With DFT (r2SCAN), we obtain for H1 Mg1 Ni3 (space group Pm3̄m) a largest atom-resolved magnetic moment of 0.32 Bohr magnetons, a magnetization of 0.19 T, a Fermi-level spin polarization magnitude of 80 % and a lowest energy among non-FM spin configurations, referenced to FM of 21 meV per magnetic atom.